a collision-limit estimate on CCSD(T)//PBE0-D3(BJ) predicts that the gas-phase reaction In(SH)3 → In(SH)2 + SH (remark: not checked against measurements) has a maximum possible log10 k∞ at 200 °C, k∞ in s⁻¹ of -14.7, a maximum possible log10 k∞ at 300 °C, k∞ in s⁻¹ of -9.0 and a maximum possible log10 k∞ at 400 °C, k∞ in s⁻¹ of -5.0.